r2SCAN gives monoclinic GeO₂ (germania) [C2/c] an enthalpy of formation of -1.7 eV/atom. As measured, GeO2 (phase not stated) has a formation enthalpy of -580 kJ/mol (298 K).
HSE06+D3 gives hexagonal SiP (silicon phosphide) [P6₃/mmc] an enthalpy of formation of -0.2 eV/atom. Experiment gives SiP (Cmc21) a formation enthalpy of -15 kcal/mol, or -0.325 eV/atom.
r2SCAN predicts that TlIn2S4 [I-4] has an enthalpy of formation of -0.6 eV/atom.
r²SCAN+rVV10 gives trigonal ordered Mg₀.₅Cd₀.₅I₂ [P3̄m1] an enthalpy of formation of -1.0 eV/atom.
r²SCAN+rVV10 gives Zr10Sn3Te3 [P-62m] (no spin) an enthalpy of formation of -0.7 eV/atom.
r2SCAN gives tetragonal BiSc₂O₂ [I4/mmm] an enthalpy of formation of -2.8 eV/atom.
r2SCAN gives monoclinic Al₂TiSn₃Ta₂O₁₆ [P2] an enthalpy of formation of -2.7 eV/atom.
r2SCAN predicts that trigonal ordered CuIn₀.₅Ga₀.₅O₂ [P3̄m1] has an enthalpy of formation of -1.4 eV/atom.
r²SCAN+rVV10 gives cubic BaCeAsP [F4̄3m] an enthalpy of formation of -1.5 eV/atom.
HSE06 predicts that CsB6As5 [C2/m] has an enthalpy of formation of -0.3 eV/atom.
r2SCAN gives triclinic Zn₈(NH₂)₈ClF₇ [P1] an enthalpy of formation of -1.0 eV/atom.
HSEsol gives Cs2I3O8(IO3) [P21] an enthalpy of formation of -0.7 eV/atom.